Computed values

## the aqueous conversion of [InF4(H2O)2]⁻ (octahedral, singlet) to [InF4(H2O)]⁻ (trigonal bipyramidal, singlet), balanced by liquid water
PBE0-D3(BJ)/SMD//B3LYP-D4 with no outer waters results
remark: not checked against measurements
standard Gibbs energy change at 25 °C: 4.6 kJ mol⁻¹

## aqueous conversion of [Cu(CH2N5)2(H2O)3] (square pyramidal, doublet, ligand bound by 2 ring N) to [Cu(CH2N5)2(H2O)4] (octahedral, doublet, ligand bound by 2 ring N), balanced by liquid water; ligand, in any protonation state: 5-aminotetrazolate
r²SCAN-D4/SMD//B3LYP-D4 with no outer waters results
remark: not checked against measurements
standard Gibbs energy change at 25 °C: 7.3 kJ mol⁻¹

## aqueous conversion of [TiOF3(OH)]²⁻ (distorted square pyramidal, singlet) to [TiF3(OH)3]²⁻ (octahedral, singlet), balancing H2O in the liquid state
ωB97M-V/SMD//B3LYP-D4 with no outer waters results
remark: not checked against measurements
standard Gibbs energy change at 25 °C: 17.8 kJ mol⁻¹

## the aqueous conversion of [In(C6H5O2)(H2O)5]²⁺ (octahedral, singlet, ligand bound by 1 phenolic O, protonated at phenolic O) to [In(C6H5O2)(H2O)6]²⁺ (pentagonal bipyramidal, singlet, ligand bound by 1 phenolic O, protonated at phenolic O), balanced by liquid water; ligand, in any protonation state: catecholate
ωB97M-V/SMD//B3LYP-D4 with 12 explicit outer waters and a learned potential's vibrations results
remark: not checked against measurements; unsure by about 10 kJ/mol
standard Gibbs energy change at 25 °C: 44.0 kJ mol⁻¹

## aqueous conversion of [Ga(C6H4O2)(OH)(H2O)3] (octahedral, singlet, ligand bound by 2 phenolic O) to [Ga(C6H5O2)(OH)2(H2O)] (tetrahedral, singlet, ligand bound by 1 phenolic O, protonated at phenolic O), balanced by liquid water; ligand, in any protonation state: catecholate
ωB97M-V/SMD//B3LYP-D4 with no outer waters results
remark: not checked against measurements
standard Gibbs energy change at 25 °C: 18.7 kJ mol⁻¹

## aqueous conversion of [MoO2(O2)(H2O)2] (trigonal prismatic, singlet, ligand bound by 2 O) to [MoO(O2)(OH)2(H2O)2] (pentagonal bipyramidal, singlet, ligand bound by 2 O), balanced by liquid water; ligand, in any protonation state: peroxide
ωB97M-V/SMD//B3LYP-D4 with 12 explicit outer waters and a learned potential's vibrations results
remark: not checked against measurements; unsure by about 10 kJ/mol
standard Gibbs energy change at 25 °C: 25.0 kJ mol⁻¹

## aqueous conversion of [Ni(CH3O3S)(H2O)5]⁺ (octahedral, triplet, ligand bound by 1 sulfuryl O) to [Ni(CH3O3S)(H2O)4]⁺ (octahedral, triplet, ligand bound by 2 sulfuryl O), balanced by liquid water; ligand, in any protonation state: methanesulfonate
ωB97M-V/SMD//B3LYP-D4 with no outer waters results
remark: not checked against measurements
standard Gibbs energy change at 25 °C: 20.3 kJ mol⁻¹

## aqueous conversion of [NbO(C2O4)(OH)(H2O)2] (distorted octahedral, singlet, ligand bound by 2 carboxyl O) to [NbO(C2HO4)(OH)2(H2O)2] (octahedral, singlet, ligand bound by 1 carboxyl O, protonated at carboxyl O), balanced by liquid water; ligand, in any protonation state: oxalate
r²SCAN-D4/SMD//B3LYP-D4 with no outer waters results
remark: not checked against measurements
standard Gibbs energy change at 25 °C: 14.3 kJ mol⁻¹

## aqueous conversion of [In(C4H4O6)(H2O)4]⁺ (octahedral, singlet, ligand bound by 1 alcohol O and 1 carboxyl O, protonated at alcohol O and carboxyl O) to [In(C4H4O6)(H2O)3]⁺ (octahedral, singlet, ligand bound by 1 alcohol OH and 2 carboxyl O, protonated at alcohol O and coordinated alcohol O), balanced by liquid water; ligand, in any protonation state: L-tartrate
ωB97M-V/SMD//B3LYP-D4 with no outer waters results
remark: not checked against measurements
standard Gibbs energy change at 25 °C: -5.8 kJ mol⁻¹

## aqueous conversion of [Cu(C6H4O2)(OH)(H2O)]⁻ (square planar, doublet, ligand bound by 2 phenolic O) to [Cu(C6H4O2)(OH)]⁻ (T-shaped, doublet, ligand bound by 2 phenolic O), balanced by liquid water; ligand, in any protonation state: catecholate
r²SCAN-D4/SMD//B3LYP-D4 with no outer waters results
remark: not checked against measurements
standard Gibbs energy change at 25 °C: 29.4 kJ mol⁻¹

## aqueous conversion of [Co(C4H5O6)(H2O)4]⁺ (octahedral, quartet, ligand bound by 1 alcohol OH and 1 carboxyl O, protonated at alcohol O, carboxyl O and coordinated alcohol O) to [Co(C4H5O6)(H2O)5]⁺ (octahedral, quartet, ligand bound by 1 carboxyl O, protonated at alcohol O ×2 and carboxyl O), balanced by liquid water; ligand, in any protonation state: L-tartrate
ωB97M-V/SMD//B3LYP-D4 with no outer waters results
remark: not checked against measurements
standard Gibbs energy change at 25 °C: 9.6 kJ mol⁻¹

## aqueous conversion of [MoF2(OH)2(H2O)2] (distorted octahedral, triplet) to [MoOF2(H2O)3] (octahedral, singlet), balancing H2O in the liquid state
r²SCAN-D4/SMD//B3LYP-D4 with no outer waters results
remark: not checked against measurements
standard Gibbs energy change at 25 °C: 63.8 kJ mol⁻¹

## aqueous conversion of [TiO(C2H3O2)(H2O)4]⁺ (distorted pentagonal bipyramidal, singlet, ligand bound by 2 carboxyl O) to [TiO(C2H4O2)(OH)(H2O)3]⁺ (octahedral, singlet, ligand bound by 1 carboxyl O, protonated at carboxyl O), balanced by liquid water; ligand, in any protonation state: acetate
LC-ωPBE-D3(BJ)/SMD//B3LYP-D4 with no outer waters results
remark: not checked against measurements
standard Gibbs energy change at 25 °C: 7.2 kJ mol⁻¹

## the aqueous conversion of [Cu(C2H7NO)2(H2O)2]²⁺ (octahedral, doublet, ligand bound by 2 alcohol OH and 2 amine N, protonated at coordinated alcohol O ×2) to [Cu(C2H7NO)2(H2O)3]²⁺ (octahedral, doublet, ligand bound by 1 alcohol OH and 2 amine N, protonated at alcohol O and coordinated alcohol O), balanced by liquid water; ligand, in any protonation state: ethanolamine
ωB97M-V/SMD//B3LYP-D4 with 12 explicit outer waters and a learned potential's vibrations results
remark: not checked against measurements; unsure by about 10 kJ/mol
standard Gibbs energy change at 25 °C: 14.0 kJ mol⁻¹

## aqueous conversion of [MoO2(C3H2O4)(OH)(H2O)]⁻ (distorted octahedral, singlet, ligand bound by 2 carboxyl O) to [MoO2(C3H2O4)(OH)]⁻ (trigonal bipyramidal, singlet, ligand bound by 2 carboxyl O), balanced by liquid water; ligand, in any protonation state: malonate
ωB97M-V/SMD//B3LYP-D4 with no outer waters results
remark: not checked against measurements
standard Gibbs energy change at 25 °C: 3.4 kJ mol⁻¹

## the aqueous conversion of [Co(S2O3)(H2O)5] (octahedral, quartet, ligand bound by 1 S) to [Co(S2O3)(H2O)3] (trigonal bipyramidal, quartet, ligand bound by 1 S and 1 sulfuryl O), balanced by liquid water; ligand, in any protonation state: thiosulfate
LC-ωPBE-D3(BJ)/SMD//B3LYP-D4 with no outer waters results
remark: not checked against measurements
standard Gibbs energy change at 25 °C: -1.8 kJ mol⁻¹

## aqueous conversion of [Pb(C2O4)(H2O)2] (distorted seesaw, singlet, ligand bound by 2 carboxyl O) to [Pb(C2O4)(H2O)3] (square pyramidal, singlet, ligand bound by 2 carboxyl O), balanced by liquid water; ligand, in any protonation state: oxalate
r²SCAN-D4/SMD//B3LYP-D4 with no outer waters results
remark: not checked against measurements
standard Gibbs energy change at 25 °C: 3.1 kJ mol⁻¹

## aqueous conversion of [Zn(C6H5O7)(OH)(H2O)]²⁻ (distorted trigonal bipyramidal, singlet, ligand bound by 1 alcohol OH and 2 carboxyl O, protonated at coordinated alcohol O) to [Zn(C6H5O7)(OH)(H2O)2]²⁻ (square pyramidal, singlet, ligand bound by 1 alcohol OH and 1 carboxyl O, protonated at coordinated alcohol O), balanced by liquid water; ligand, in any protonation state: citrate
r²SCAN-D4/SMD//B3LYP-D4 with no outer waters results
remark: not checked against measurements
standard Gibbs energy change at 25 °C: 24.2 kJ mol⁻¹

## aqueous conversion of [Ta(O2)2(OH)3]²⁻ (distorted pentagonal bipyramidal, singlet, ligand bound by 4 O) to [Ta(HO2)(O2)(OH)4]²⁻ (pentagonal bipyramidal, singlet, ligand bound by 3 O, protonated at O), balanced by liquid water; ligand, in any protonation state: peroxide
r²SCAN-D4/SMD//B3LYP-D4 with no outer waters results
remark: not checked against measurements
standard Gibbs energy change at 25 °C: 18.9 kJ mol⁻¹

## formation of trigonal bipyramidal [RuOF$_3$(OH)] (singlet) from distorted octahedral [RuOF$_3$(OH)(H$_2$O)] (singlet) in water, balancing H2O in the liquid state
LC-ωPBE-D3(BJ)/SMD//B3LYP-D4 with no outer waters results
remark: not checked against measurements
standard Gibbs energy change at 25 °C: -10.1 kJ mol⁻¹

## aqueous conversion of [Si(C2H3NO2)(OH)3]⁻ (trigonal bipyramidal, singlet, ligand bound by 1 O on N and 1 carbonyl O) to [Si(C2H4NO2)(OH)4]⁻ (trigonal bipyramidal, singlet, ligand bound by 1 O on N, protonated at amide N), balanced by liquid water; ligand, in any protonation state: acetohydroxamate
r²SCAN-D4/SMD//B3LYP-D4 with no outer waters results
remark: not checked against measurements
standard Gibbs energy change at 25 °C: 15.2 kJ mol⁻¹

## the aqueous conversion of [CeF(OH)(H2O)6]⁺ (dodecahedral, doublet) to [CeF(OH)(H2O)4]⁺ (octahedral, doublet), balanced by liquid water
ωB97M-V/SMD//B3LYP-D4 with 12 explicit outer waters and a learned potential's vibrations results
remark: not checked against measurements; unsure by about 10 kJ/mol
standard Gibbs energy change at 25 °C: 10.0 kJ mol⁻¹

## aqueous conversion of C2H8O7P2 (singlet, closed by a hydrogen bond from an acidic OH to another of its oxygens, protonated at alcohol O and phosphoryl O ×4) to C2H8O7P2 (singlet, protonated at alcohol O and phosphoryl O ×4), ligand, in any protonation state: 1-hydroxyethane-1,1-diphosphonate
r²SCAN-D4/SMD//B3LYP-D4 with no outer waters results
remark: not checked against measurements
standard Gibbs energy change at 25 °C: 8.7 kJ mol⁻¹

## aqueous conversion of [Fe(NO3)(OH)(H2O)4]⁺ (octahedral, sextet, ligand bound by 1 O) to [Fe(NO3)(OH)(H2O)3]⁺ (octahedral, sextet, ligand bound by 2 O), balanced by liquid water; ligand, in any protonation state: nitrate
ωB97M-V/SMD//B3LYP-D4 with no outer waters results
remark: not checked against measurements; a structure keeps a stray imaginary mode
standard Gibbs energy change at 25 °C: -1.0 kJ mol⁻¹